Calculated properties

Calculations on the (110) surface of Li2ZnGe (space group F-43m) (10.8 Å film) with PET-MAD-S 1.6 (machine-learned potential) yield a surface energy of 0.76 J/m2.

With PET-OMAD-S (machine-learned potential), we obtain for the (010) surface of SrScSn2Si2 (space group Amm2) (6.4 Å film) a surface energy of 0.73 J/m2.

Calculations on the (11-20) surface of In2NP (space group P3m1) (5.8 Å film) with PBE yield a surface energy of 0.54 J/m2.

With PBE, we obtain for the (11-20) surface of Ga5P3As2 (space group R3m) (7.9 Å film) a surface energy of 0.64 J/m2.

Calculations on the (001) surface of Mg3Zn2O5 (space group Immm) (15.0 Å film) with WC (remark: doubtful: it includes the strain energy of another functional's geometry) yield a surface energy of 2.14 J/m2.

With revPBE, we obtain for the (11-20) surface of NiPt (space group R-3m) (6.7 Å film) a surface energy of 2.11 J/m2.

With PBE, we obtain for a (11-20) slab of B2NP (space group R3m) (d_slab = 8.7 Å) a surface energy of 0.39 J/m2.

Calculations on a (11-20) slab of Y2ClF (space group R3m) (d_slab = 7.4 Å) with LDA (remark: doubtful: it includes the strain energy of another functional's geometry) yield a surface energy of 0.84 J/m2.